First-principles data

Crystal	Symmetry	System	Theory	Remark	Result
HfCo$_{2}$ZnO$_{6}$	C2, monoclinic	-	r2SCAN+U	-	net spin moment 0.0 μ_B/atom
HoOBr (holmium oxybromide)	Pmmn, orthorhombic	-	r2SCAN+rVV10	4f moments left out	net magnetic moment per unit area of a freestanding monolayer 0 μB per nm²
AlGa$_{2}$Rh$_{5}$V$_{2}$	R-3m, rhombohedral	double counting: fixed, bands: r2scan, kelvin: 600	r2SCAN+DMFT at 600 K with a fixed double counting	-	magnetic-ion share of the DMFT DOS at the gap edge where that share is smaller (0 if gapless or if a wide band sets the gap) 0.00 %
PdCoCrSrP$_{3}$	Cmc2$_{1}$, orthorhombic	-	DFT-r2SCAN	-	largest atom-resolved magnetic moment 2.83 μ_B; magnetic polarization J 0.28 T; magnitude of the spin polarization at the Fermi level 27 %; energy of the lowest non-ferromagnetic order relative to the ferromagnetic state 18 meV per magnetic atom
Zn$_{3}$PtPdIrCoCr	P-4m2, tetragonal	-	DFT-r2SCAN	-	ΔH$_{f}$ -0.3 eV/atom
Ga$_{2}$Ag$_{3}$P$_{3}$	P6$_{3}$, hexagonal	-	r2SCAN+rVV10	-	ΔH$_{f}$ 0.0 eV/atom
VCu	P4/mmm	-	DFT-r2SCAN	-	largest atom-resolved magnetic moment 1.37 μ_B; magnetic polarization J 0.00 T; magnitude of the spin polarization at the Fermi level 0.00 %; energy of the lowest non-ferromagnetic order relative to the ferromagnetic state -46.2 meV per magnetic atom
Fe$_{9}$Y$_{2}$Ce	R-3m, rhombohedral	-	DFT-r2SCAN	-	mass per unit volume 7.16 g cm⁻³; E$_{hull}$ (compound itself excluded from the hull) 52 meV per atom; cohesive energy per atom 4.48 eV/atom; electronic DOS g(E$_{F}$) 0.77 per eV per atom
MgZrS$_{3}$O$_{12}$	R3c, rhombohedral	-	DFT-HSE06	-	theoretical smallest valence-to-conduction band separation at the same k-point 5.96 eV
V$_{3}$As$_{7}$	P-3m1, trigonal	-	r2SCAN+rVV10	-	net spin moment 0.0 μ_B/atom
PtY$_{2}$Se$_{4}$	Pbam, orthorhombic	-	r2SCAN+rVV10	-	average volume per atom 24 A^3/atom
Ta$_{2}$FeMnBa$_{4}$O$_{12}$	P4$_{2}$/mmc, tetragonal	-	DFT-r2SCAN	-	energy of the lowest non-ferromagnetic order relative to the ferromagnetic state -52 meV per magnetic atom
ZnAlPO	P1	-	r2SCAN+rVV10	-	ΔH$_{f}$ -1.5 eV/atom
CoK$_{2}$N	I4/mcm, tetragonal	-	DFT-r2SCAN	-	mass per unit volume 2.29 g cm⁻³; E$_{hull}$ (compound itself excluded from the hull) 54 meV per atom; cohesive energy per atom 2.83 eV/atom
Ru$_{4}$TiZrCr$_{2}$Ba$_{6}$K$_{2}$O$_{24}$	C2/m, monoclinic	-	DFT-r2SCAN	-	theoretical band-gap energy 0.8 eV
Th$_{2}$CrN$_{3}$	Immm, orthorhombic	-	DFT-r2SCAN	-	ΔH$_{f}$ -1.6 eV/atom
KGaSe2	C2/c	-	r2SCAN+rVV10	-	net spin moment 0.0 μ_B/atom
Zn$_{2}$HgMgS$_{4}$	I-4, tetragonal	(1 1 0) face	DFT-r2SCAN	perhaps lowered by a distortion	surface energy γ 0.8 J m-2
Sc$_{2}$Ba$_{2}$Se$_{5}$	C2/c, monoclinic	-	DFT-r2SCAN	-	ΔH$_{f}$ -2.1 eV/atom
Ru$_{2}$SrTe$_{5}$	C2/c, monoclinic	-	DFT-r2SCAN	-	mass per unit volume 7.00 g cm⁻³; E$_{hull}$ (compound itself excluded from the hull) 126 meV per atom; cohesive energy per atom 3.90 eV/atom
Fe7CoRh6	R-3	transition: Curie	r2SCAN linear response	-	Curie temperature T$_{C}$ in the mean-field approximation (linear-response method) 1635 K; θ$_{CW}$ (linear response) 1199 K; magnon bandwidth from linear-response theory 865 meV
Al$_{4}$CoFe	P4/mmm, tetragonal	-	DFT-r2SCAN	-	average volume per atom 15 A^3/atom
RuGaO$_{4}$	Cmmm, orthorhombic	-	DFT-HSE06	-	theoretical band-gap energy 1.2 eV
BaSn2As2	P63/mmc	-	r2SCAN+rVV10	-	shear modulus G 31 GPa; Young's modulus 75 GPa
FeNaSe$_{2}$	C2/c, monoclinic	-	r2SCAN+rVV10	-	compression modulus 33 GPa
NbAs3O3	P21	no spin	r2SCAN+rVV10	-	ΔH$_{f}$ -1.5 eV/atom
Ta$_{3}$AlN$_{6}$	Ia-3, cubic	-	r2SCAN+rVV10	-	net spin moment 0.0 μ_B/atom
RuZr$_{2}$O$_{6}$	Pca2$_{1}$, orthorhombic	-	DFT-r2SCAN	-	net spin moment 0.0 μ_B/atom
InYN$_{2}$	Pmn2$_{1}$, orthorhombic	-	DFT-r2SCAN	-	ΔH$_{f}$ -1.0 eV/atom
Fr2KSb	F-43m	-	r2SCAN+rVV10	-	mass per unit volume 5.50 g cm⁻³
Co$_{2}$Fe$_{4}$Li$_{5}$As$_{6}$	P4mm, tetragonal	-	DFT-r2SCAN	-	net spin moment 0.0 μ_B/atom
ordered In$_{0.4}$Al$_{0.6}$N	P2$_{1}$, monoclinic	-	DFT-r2SCAN	-	mass per unit volume 5.18 g cm⁻³; E$_{hull}$ (compound itself excluded from the hull) 14 meV per atom; cohesive energy per atom 4.96 eV/atom